1. reaction of HF with the Si(OH)$_2$O(SiH$_2$O) ring (a cluster representing strained SiO$_2$) in water that breaks the Si–O bond of Si(OH)$_2$-O, associative pathway, 3 additional explicit waters, etchant concentration 1 mol/L: ωB97M-V/C-PCM//B3LYP-D4 (remark: this method missed its lab check; the change with temperature is unreliable) common logarithm of the transition-state theory (TST) rate per bond per second in 1 molar etchant at 80 °C 6.4
2. aqueous cleavage of the Si-H bond of Si(SiH3)(PH2)(OH)-H (a cluster model of silicon with phosphorus) by water, model with 3 extra explicit waters, reacting associatively in pure water: r2SCAN-D4/SMD//B3LYP-D4 (remark: this method missed its lab check; the change with temperature is unreliable) log10(k$_{Eyring}$/s⁻¹) per bond at 80 °C in pure water 0.2, log10(k$_{Eyring}$/s⁻¹) per bond at 160 °C in pure water 1.0
3. water-induced Si–Si bond scission in the Si(OH)$_3$-SiH$_3$ cluster model of silicon in aqueous solution, no further explicit waters, etchant at 1 mol/L, direct path with no adduct: DLPNO-CCSD(T)/CBS//B3LYP-D4 plus ωB97M-V/SMD solvation (remark: this method missed its lab check; the change with temperature is unreliable) log10(k$_{Eyring}$/s⁻¹) per bond at 80 °C in pure water -11.5, log10(k$_{Eyring}$/s⁻¹) per bond at 160 °C in pure water -7.7
4. the aqueous cleavage of the Ge-O bond of GeH(GeH3)2-OH (a cluster model of germanium) by HF, 3 further explicit waters, etchant at 1 mol/L, associative path: r2SCAN-D4/SMD//B3LYP-D4 (remark: this method missed its lab check; the change with temperature is unreliable) common logarithm of the transition-state theory (TST) rate per bond per second in 1 molar etchant at 80 °C 3.2
5. aqueous cleavage of the In-O bond of In(OH)2(H2O)-OZn(OH)(H2O)2 (a cluster model of an oxide of In, Ga, Zn or Sn, such as IGZO or ITO) by HF, explicit solvation by 3 further H2O, 1 mol dm⁻³ etchant, mechanism in which the metal first coordinates the new ligand: LC-ωPBE-D3(BJ)/SMD//B3LYP-D4 (remark: this method missed its lab check; the change with temperature is unreliable; the metal has fewer neighbors than in many solids, so may react far more easily than its film; the metal may hold too few waters; ωB97M-V's barriers on metals are below measured ones; forms with a further bridge, which can be much lower, were left out) common logarithm of the transition-state theory (TST) rate per bond per second in 1 molar etchant at 80 °C 7.3
6. the aqueous cleavage of the Si-O bond of Si(OH)F2-OSiH3 (a cluster model of SiO2) by HF with H3O⁺, 3 further explicit waters, etchant at 1 mol/L, its parts already together, associative path: ωB97M-V/C-PCM//B3LYP-D4 (remark: this method missed its lab check; the change with temperature is unreliable) common logarithm of the transition-state theory (TST) rate per bond per second with 1 molar pre-associated etchant at 80 °C 2.7
7. reaction of Si(OH)$_3$-NH$_2$ (SiN cluster model) with liquid water to break the Si-N bond, no further explicit waters, etchant at 1 mol/L, associative path: DLPNO-CCSD(T)/CBS//B3LYP-D4 plus ωB97M-V/SMD solvation (remark: this method missed its lab check; the change with temperature is unreliable; ωB97M-V's Si-N barriers are far below those from measured etch rates) log10(k$_{Eyring}$/s⁻¹) per bond at 80 °C in pure water -2.4, log10(k$_{Eyring}$/s⁻¹) per bond at 160 °C in pure water -0.5
8. Ti-O bond breaking by H$_3$PO$_4$(aq) in TiO$_2$ modeled as a TiF$_3$-OTi(OH)$_3$ cluster, explicit solvation by 3 further H2O, 1 mol dm⁻³ etchant, mechanism in which the metal first coordinates the new ligand: r2SCAN-D4/SMD//B3LYP-D4 (remark: this method missed its lab check; the change with temperature is unreliable; the metal has fewer neighbors than in many solids, so may react far more easily than its film; the metal may hold too few waters; ωB97M-V's barriers on metals are below measured ones; forms with a further bridge, which can be much lower, were left out) common logarithm of the transition-state theory (TST) rate per bond per second in 1 molar etchant at 80 °C 6.7, common logarithm of the transition-state theory (TST) rate per bond per second in 1 molar etchant at 160 °C 8.0
9. Si–C scission (cluster: Si(OH)$_3$-CH$_3$, model for: low-k OSG, etchant: H$_3$PO$_4$, solvent: water), dissociative route in 1 M etchant with 3 extra explicit solvent waters: ωB97M-V/C-PCM//B3LYP-D4 (remark: this method missed its lab check; the change with temperature is unreliable) common logarithm of the transition-state theory (TST) rate per bond per second in 1 molar etchant at 80 °C -14.4, common logarithm of the transition-state theory (TST) rate per bond per second in 1 molar etchant at 160 °C -11.3
10. Ga-O bond breaking by HF(aq) in Ga$_2$O$_3$ modeled as a GaF$_2$(H$_2$O)-OGa(OH)$_2$(H$_2$O) cluster, explicit solvation by 3 further H2O, 1 mol dm⁻³ etchant, mechanism in which the metal first coordinates the new ligand: r2SCAN-D4/SMD//B3LYP-D4 (remark: this method missed its lab check; the change with temperature is unreliable; the metal has fewer neighbors than in many solids, so may react far more easily than its film; the metal may hold too few waters; ωB97M-V's barriers on metals are below measured ones; forms with a further bridge, which can be much lower, were left out) common logarithm of the transition-state theory (TST) rate per bond per second in 1 molar etchant at 80 °C 9.9
11. aqueous-phase hydrolysis of the Si-C linkage by H$_3$O⁺ in the SiF$_3$-CH$_3$ cluster representing a low-κ organosilicate dielectric, no further explicit waters, etchant at 1 mol/L, direct path with no adduct: DLPNO-CCSD(T)/CBS//B3LYP-D4 plus ωB97M-V/SMD solvation (remark: this method missed its lab check; the change with temperature is unreliable; with so few waters the separated reactants lie too high, so the etchant seems too reactive) common logarithm of the transition-state theory (TST) rate per bond per second in 1 molar etchant at 80 °C -17.7, common logarithm of the transition-state theory (TST) rate per bond per second in 1 molar etchant at 160 °C -13.1
12. aqueous cleavage of the Si-O bond of Si(OH)2(O⁻)-OSiH3 (a cluster model of SiO2 in an alkali) by water (helped by H3PO4), associative pathway, 3 additional explicit waters, etchant concentration 1 mol/L: r2SCAN-D4/SMD//B3LYP-D4 (remark: this method missed its lab check; the change with temperature is unreliable) common logarithm of the transition-state theory (TST) rate per bond per second in 1 molar etchant at 80 °C 3.7, common logarithm of the transition-state theory (TST) rate per bond per second in 1 molar etchant at 160 °C 5.4